Calculated properties

amorphous In-Ga-Zn oxide (In:Ga:Zn = 1:2:1), In atom (bonded to 6 O; 3.45 Å from the defect) at an O vacancy holding two H (charge 0; as two H on metals; the missing O was bonded to 3 In; nearest metals In at 2.1 Å, In at 2.1 Å, In at 2.1 Å, Ga at 3.2 Å and Zn at 3.7 Å) by r2SCAN meta-GGA (remark: not checked against measurements; a learned potential made the glass; with the core hole its sign may differ) => In 1s binding energy shift in the initial-state approximation, relative to the In mean in the pristine film -0.11 eV, In 1s binding energy shift without final-state effects, relative to the same atom in the absence of the defect 0.20 eV
amorphous In-Ga-Zn oxide (In:Ga:Zn = 5:1:3), In atom (bonded to 5 O and 1 H; to 5 O without the defect; 2.42 Å from the defect) at interstitial H (charge -1; as H on metal; nearest metals In at 1.8 Å, In at 2.3 Å, In at 2.4 Å, Zn at 2.7 Å and In at 3.4 Å) by r2SCAN meta-GGA (remark: not checked against measurements; a learned potential made the glass; usually not the lowest form at this charge; includes a lasting rearrangement of the glass; without the cell's charged background, about 0.2 eV higher per unit of positive charge; with the core hole its sign may differ) => In 1s binding energy shift in the initial-state approximation, relative to the In mean in the pristine film 0.04 eV, In 1s binding energy shift without final-state effects, relative to the same atom in the absence of the defect -0.07 eV
amorphous In-Zn mixed oxide with a molar In-to-Zn ratio of 5:1, In atom (bonded to 6 O; 3.24 Å from the defect) at interstitial H (charge -1; as H on metal; nearest metals In at 1.9 Å, In at 1.9 Å, In at 2.1 Å, In at 3.0 Å and In at 3.2 Å) by r2SCAN meta-GGA (remark: not checked against measurements; a learned potential made the glass; usually not the lowest form at this charge; without the cell's charged background, about 0.2 eV higher per unit of positive charge; with the core hole its sign may differ) => In 1s binding energy shift in the initial-state approximation, relative to the In mean in the pristine film 0.05 eV, In 1s binding energy shift without final-state effects, relative to the same atom in the absence of the defect 0.05 eV
amorphous In2O3, In atom (bonded to 5 O; 3.94 Å from the defect) at an O vacancy (charge +2; the missing O was bonded to 3 In; nearest metals In at 2.5 Å, In at 2.9 Å, In at 3.2 Å, In at 3.6 Å and In at 3.8 Å) by r2SCAN meta-GGA (remark: not checked against measurements; a learned potential made the glass; includes a lasting rearrangement of the glass; without the cell's charged background, about 0.2 eV higher per unit of positive charge; with the core hole its sign may differ) => In 1s binding energy shift in the initial-state approximation, relative to the In mean in the pristine film 0.11 eV, In 1s binding energy shift without final-state effects, relative to the same atom in the absence of the defect -0.02 eV
amorphous In-Ga mixed oxide with a molar In-to-Ga ratio of 3:1, In atom (with a share of the trapped electrons; neighbours O at 2.09, 2.10, 2.13 and 2.37 Å; nearest metal In at 2.98 Å; 3.73 Å from the defect) at interstitial H (charge -1; as a hydroxyl; nearest metals In at 2.6 Å, In at 2.8 Å, In at 2.8 Å, In at 2.9 Å and Ga at 3.0 Å) by r2SCAN meta-GGA (remark: not checked against measurements; a learned potential made the glass; the structure isn't a minimum in HSE06; it may ionize in a larger cell; metals trap two of the electrons, and in HSE06 such forms are almost never as stable as charge +1; includes a lasting rearrangement of the glass; without the cell's charged background, about 0.2 eV higher per unit of positive charge; with the core hole its sign may differ) => In 1s binding energy shift in the initial-state approximation, relative to the In mean in the pristine film 0.44 eV, In 1s binding energy shift without final-state effects, relative to the same atom in the absence of the defect 0.43 eV
a-In–Ga–Zn–O with cation ratio In:Ga:Zn = 5:1:6, In atom (bonded to 5 O; 2.74 Å from the defect) at an O vacancy holding one H (charge +1; as H on metal; the missing O was bonded to 1 In, 1 Ga and 1 Zn; nearest metals Zn at 1.8 Å, Ga at 2.0 Å, In at 2.7 Å, Zn at 3.3 Å and Zn at 3.4 Å) by r2SCAN meta-GGA (remark: not checked against measurements; a learned potential made the glass; without the cell's charged background, about 0.2 eV higher per unit of positive charge; with the core hole its sign may differ) => In 1s binding energy shift in the initial-state approximation, relative to the In mean in the pristine film 0.41 eV, In 1s binding energy shift without final-state effects, relative to the same atom in the absence of the defect 0.06 eV
amorphous In-Zn mixed oxide with a molar In-to-Zn ratio of 1:1, In atom (bonded to 6 O; to 5 O without the defect; 2.91 Å from the defect) at an O vacancy (charge +2; the missing O was bonded to 2 In and 1 Zn; nearest metals In at 2.1 Å, Zn at 2.2 Å, In at 2.3 Å, Zn at 2.9 Å and In at 2.9 Å) by r2SCAN meta-GGA (remark: not checked against measurements; a learned potential made the glass; without the cell's charged background, about 0.2 eV higher per unit of positive charge; with the core hole its sign may differ) => In 1s binding energy shift in the initial-state approximation, relative to the In mean in the pristine film 0.07 eV, In 1s binding energy shift without final-state effects, relative to the same atom in the absence of the defect -0.06 eV
amorphous InGaZnO$_{4}$ quenched at 3 K/ps, In atom (bonded to 5 O; to 6 O without the defect; 3.53 Å from the defect) at interstitial H (charge +1; as a hydroxyl; nearest metals Zn at 2.5 Å, In at 2.6 Å, Ga at 2.9 Å, Zn at 2.9 Å and Zn at 3.1 Å) by r2SCAN meta-GGA (remark: not checked against measurements; a learned potential made the glass; includes a lasting rearrangement of the glass; without the cell's charged background, about 0.2 eV higher per unit of positive charge; with the core hole its sign may differ) => In 1s binding energy shift in the initial-state approximation, relative to the In mean in the pristine film 0.14 eV, In 1s binding energy shift without final-state effects, relative to the same atom in the absence of the defect 0.04 eV
a-In–Ga–Zn–O with cation ratio In:Ga:Zn = 2:1:1, In atom (bonded to 5 O; 3.30 Å from the defect) at an O vacancy holding one H (charge +1; as H on metal; the missing O was bonded to 1 In and 2 Ga; nearest metals Ga at 1.8 Å, In at 2.0 Å, Ga at 2.7 Å, Zn at 3.2 Å and In at 3.3 Å) by r2SCAN meta-GGA (remark: not checked against measurements; a learned potential made the glass; without the cell's charged background, about 0.2 eV higher per unit of positive charge; with the core hole its sign may differ) => In 1s binding energy shift in the initial-state approximation, relative to the In mean in the pristine film 0.06 eV, In 1s binding energy shift without final-state effects, relative to the same atom in the absence of the defect -0.10 eV
a-In–Ga–Zn–O with cation ratio In:Ga:Zn = 2:1:3, In atom (bonded to 5 O; 2.71 Å from the defect) at interstitial H (charge +1; as a hydroxyl; nearest metals Zn at 2.4 Å, Zn at 2.4 Å, In at 2.7 Å, In at 2.8 Å and In at 2.8 Å) by r2SCAN meta-GGA (remark: not checked against measurements; a learned potential made the glass; without the cell's charged background, about 0.2 eV higher per unit of positive charge; with the core hole its sign may differ) => In 1s binding energy shift in the initial-state approximation, relative to the In mean in the pristine film 0.20 eV, In 1s binding energy shift without final-state effects, relative to the same atom in the absence of the defect 0.42 eV
amorphous In-Zn mixed oxide with a molar In-to-Zn ratio of 1:3, In atom (bonded to 6 O; 3.86 Å from the defect) at interstitial H (charge -1; as a hydroxyl; nearest metals Zn at 2.3 Å, Zn at 2.3 Å, Zn at 2.4 Å, Zn at 2.5 Å and Zn at 2.7 Å) by r2SCAN meta-GGA (remark: not checked against measurements; a learned potential made the glass; it may ionize in a larger cell; metals trap two of the electrons, and in HSE06 such forms are almost never as stable as charge +1; includes a lasting rearrangement of the glass; without the cell's charged background, about 0.2 eV higher per unit of positive charge; with the core hole its sign may differ) => In 1s binding energy shift in the initial-state approximation, relative to the In mean in the pristine film -0.08 eV, In 1s binding energy shift without final-state effects, relative to the same atom in the absence of the defect 0.14 eV
a-In–Ga–Zn–O with cation ratio In:Ga:Zn = 4:1:1, In atom (bonded to 5 O; 2.72 Å from the defect) at interstitial H (charge -1; as a hydroxyl; nearest metals In at 2.5 Å, Zn at 2.6 Å, In at 2.7 Å, In at 2.7 Å and In at 3.0 Å) by r2SCAN meta-GGA (remark: not checked against measurements; a learned potential made the glass; it may ionize in a larger cell; metals trap two of the electrons, and in HSE06 such forms are almost never as stable as charge +1; without the cell's charged background, about 0.2 eV higher per unit of positive charge; with the core hole its sign may differ) => In 1s binding energy shift in the initial-state approximation, relative to the In mean in the pristine film -0.07 eV, In 1s binding energy shift without final-state effects, relative to the same atom in the absence of the defect 0.01 eV
a-In–Ga–Zn–O with cation ratio In:Ga:Zn = 4:2:3, In atom (bonded to 5 O; 2.88 Å from the defect) at interstitial H (charge -1; as a hydroxyl; nearest metals In at 2.3 Å, In at 2.5 Å, Zn at 2.5 Å, In at 2.6 Å and In at 2.8 Å) by r2SCAN meta-GGA (remark: not checked against measurements; a learned potential made the glass; metals trap two of the electrons, and in HSE06 such forms are almost never as stable as charge +1; without the cell's charged background, about 0.2 eV higher per unit of positive charge; with the core hole its sign may differ) => In 1s binding energy shift in the initial-state approximation, relative to the In mean in the pristine film -0.08 eV, In 1s binding energy shift without final-state effects, relative to the same atom in the absence of the defect 0.07 eV
a-In–Ga–Zn–O with cation ratio In:Ga:Zn = 3:1:1, In atom (bonded to 6 O; 2.80 Å from the defect) at an O vacancy holding one H (charge -1; as H on metal; the missing O was bonded to 3 In and 1 Ga; nearest metals Ga at 1.4 Å, In at 2.0 Å, In at 2.5 Å, In at 3.6 Å and Ga at 3.9 Å) by r2SCAN meta-GGA (remark: not checked against measurements; a learned potential made the glass; metals trap two of the electrons, and in HSE06 such forms are almost never as stable as charge +1; without the cell's charged background, about 0.2 eV higher per unit of positive charge; with the core hole its sign may differ) => In 1s binding energy shift in the initial-state approximation, relative to the In mean in the pristine film 0.02 eV, In 1s binding energy shift without final-state effects, relative to the same atom in the absence of the defect -0.17 eV
a-In–Ga–Zn–O with cation ratio In:Ga:Zn = 2:1:2, In atom (neighbours O at 2.11, 2.19, 2.24, 2.26 and 2.27 Å; H at 1.86 Å; nearest metal In at 3.26 Å; 1.86 Å from the defect) at interstitial H (charge -1; as H on metal; nearest metals In at 1.9 Å, In at 2.0 Å, Zn at 3.1 Å, Zn at 3.3 Å and Zn at 3.5 Å) by r2SCAN meta-GGA (remark: not checked against measurements; a learned potential made the glass; usually not the lowest form at this charge; includes a lasting rearrangement of the glass; without the cell's charged background, about 0.2 eV higher per unit of positive charge; with the core hole its sign may differ) => In 1s binding energy shift in the initial-state approximation, relative to the In mean in the pristine film 0.11 eV, In 1s binding energy shift without final-state effects, relative to the same atom in the absence of the defect -0.13 eV
a-In–Ga–Zn–O with cation ratio In:Ga:Zn = 1:3:2, In atom (bonded to 6 O; to 5 O without the defect; 2.89 Å from the defect) at interstitial H (charge +1; as a hydroxyl; nearest metals Ga at 2.5 Å, Ga at 2.6 Å, In at 2.9 Å, In at 3.3 Å and Zn at 3.5 Å) by r2SCAN meta-GGA (remark: not checked against measurements; a learned potential made the glass; without the cell's charged background, about 0.2 eV higher per unit of positive charge; with the core hole its sign may differ) => In 1s binding energy shift in the initial-state approximation, relative to the In mean in the pristine film 0.46 eV, In 1s binding energy shift without final-state effects, relative to the same atom in the absence of the defect 0.27 eV
amorphous In-Zn mixed oxide with a molar In-to-Zn ratio of 1:2, In atom (bonded to 5 O; 3.71 Å from the defect) at an O vacancy holding one H (charge +1; as H on metal; the missing O was bonded to 2 In and 2 Zn; nearest metals Zn at 2.0 Å, Zn at 2.1 Å, In at 2.1 Å, In at 2.4 Å and Zn at 3.4 Å) by r2SCAN meta-GGA (remark: not checked against measurements; a learned potential made the glass; without the cell's charged background, about 0.2 eV higher per unit of positive charge; with the core hole its sign may differ) => In 1s binding energy shift in the initial-state approximation, relative to the In mean in the pristine film 0.16 eV, In 1s binding energy shift without final-state effects, relative to the same atom in the absence of the defect 0.01 eV
a-In–Ga–Zn–O with cation ratio In:Ga:Zn = 10:1:1, In atom (bonded to 5 O; 3.99 Å from the defect) at an O vacancy holding two H (charge 0; as two H on metals; the missing O was bonded to 2 In, 1 Ga and 1 Zn; nearest metals Ga at 2.2 Å, Zn at 2.2 Å, In at 2.2 Å, In at 2.3 Å and In at 3.6 Å) by r2SCAN meta-GGA (remark: not checked against measurements; a learned potential made the glass; with the core hole its sign may differ) => In 1s binding energy shift in the initial-state approximation, relative to the In mean in the pristine film 0.28 eV, In 1s binding energy shift without final-state effects, relative to the same atom in the absence of the defect -0.04 eV
amorphous In-Ga mixed oxide with a molar In-to-Ga ratio of 1:1, In atom (bonded to 5 O; 2.78 Å from the defect) at an O vacancy holding two H (charge +2; as one H on metal and a hydroxyl; the missing O was bonded to 2 In and 1 Ga; nearest metals Ga at 1.9 Å, In at 2.3 Å, In at 2.3 Å, Ga at 3.6 Å and In at 3.7 Å) by r2SCAN meta-GGA (remark: not checked against measurements; a learned potential made the glass; without the cell's charged background, about 0.2 eV higher per unit of positive charge; with the core hole its sign may differ) => In 1s binding energy shift in the initial-state approximation, relative to the In mean in the pristine film -0.26 eV, In 1s binding energy shift without final-state effects, relative to the same atom in the absence of the defect 0.22 eV
amorphous In-Zn mixed oxide with a molar In-to-Zn ratio of 2:1, In atom (bonded to 5 O; 3.33 Å from the defect) at an O vacancy holding one H (charge -1; as H on metal; the missing O was bonded to 3 In; nearest metals In at 2.0 Å, In at 2.0 Å, In at 2.2 Å, In at 3.3 Å and In at 3.8 Å) by r2SCAN meta-GGA (remark: not checked against measurements; a learned potential made the glass; the structure isn't a minimum in HSE06; it may ionize in a larger cell; metals trap two of the electrons, and in HSE06 such forms are almost never as stable as charge +1; includes a lasting rearrangement of the glass; without the cell's charged background, about 0.2 eV higher per unit of positive charge; with the core hole its sign may differ) => In 1s binding energy shift in the initial-state approximation, relative to the In mean in the pristine film 0.51 eV, In 1s binding energy shift without final-state effects, relative to the same atom in the absence of the defect 0.21 eV
amorphous In-Ga-Zn oxide (In:Ga:Zn = 1:1:4), In atom (bonded to 6 O; 4.00 Å from the defect) at an O vacancy (charge +2; the missing O was bonded to 1 In and 3 Zn; nearest metals Zn at 1.9 Å, Zn at 2.1 Å, In at 2.2 Å, Zn at 2.5 Å and Zn at 3.6 Å) by r2SCAN meta-GGA (remark: not checked against measurements; a learned potential made the glass; without the cell's charged background, about 0.2 eV higher per unit of positive charge; with the core hole its sign may differ) => In 1s binding energy shift in the initial-state approximation, relative to the In mean in the pristine film 0.47 eV, In 1s binding energy shift without final-state effects, relative to the same atom in the absence of the defect 0.15 eV